DFT results

clean Cu(111) surface, reaction Ru(EtCp)2 → C14H17Ru* + H* (by C-H scission; Ru(EtCp)2 = bis(ethylcyclopentadienyl)ruthenium) at a full inhibitor layer of 1,3-dimethylimidazol-2-ylidene (bound by IMe → C5H7N2* + ½ H2; 3.4 per nm²), 1.48 nm² periodic slab, gas held at 10 Pa by transition-state theory on rev-vdW-DF2//r²SCAN+rVV10 (remark: not checked against measurements; an unconfirmed saddle; the inhibitors move aside, over an unknown barrier; with estimated vibrations) -> Arrhenius parameter E_a for the rate constant from the adsorbed state at 250 °C 2.42 eV, base-10 logarithm of the unimolecular rate constant from the adsorbed state in s⁻¹ at 250 °C -9.4, log10(k_−1/s⁻¹) for the reverse step at 250 °C 9.5, log10 of the reaction probability at 250 °C -22.9
gas-phase reaction ZnH(OEt) → ZnH + OEt by a collision-limit estimate on r²SCAN-D4//PBE0-D3(BJ) (remark: not checked against measurements) -> upper limit of log10 k∞ (k∞ in s⁻¹) at 200 °C -20.1, upper limit of log10 k∞ (k∞ in s⁻¹) at 300 °C -13.5, upper limit of log10 k∞ (k∞ in s⁻¹) at 400 °C -8.8